With one-shot HSE06 on r2SCAN+rVV10 orbitals and geometries, we obtain for a free-standing (001) film of 6 cation layers cut from polar orthorhombic (Pca21) HfO2 (polar axis c, with 1 × (O replaced by 2 F) on each face per 26 Å² cell, faces named by its polarization as cut) (remark: not checked against measurements) an E$_{rel}$ of the parent crystal (reference: bulk monoclinic P21/c) of 71.9 meV per cation. Calculations on Ti(NMe2)4 adsorbed on Si(100)-(2×1), with one H on each dimer atom (coverage 0.85 per nm², intact) with ωB97M-V//r2SCAN+rVV10 (remark: not checked against measurements) yield an E$_{ad}$ (negative values indicate attraction to the surface) of -0.76 eV. With harmonic transition-state theory on r2SCAN+rVV10//rev-vdW-DF2, we obtain for the elementary step CH$_2$C(C)C(C)CH* + * → CH$_2$CC* + CHCC* on Ru(10-11) (remark: the same calculation in rev-vdW-DF2 missed its lab check on barriers) a log10 of the forward rate constant in s⁻¹ at 200 °C of 4.9, a log10 of the forward rate constant in s⁻¹ at 300 °C of 6.4, a log10 of the forward rate constant in s⁻¹ at 400 °C of 7.5 and a log10 k$_b$ (s⁻¹ per site, unit coverages) at 300 °C of 2.5. With PBE0-D3(BJ), we obtain for gaseous Si(OiPr)4 a dipole moment of 0.00 D, a HOMO energy level of -7.96 eV, a calculated HOMO-LUMO separation of 7.76 eV, a ZPE of 1042.8 kJ/mol, a S°_298 of 653 J/(mol K) and a harmonic vibrational frequency of the most intense IR band of 1084 cm⁻¹.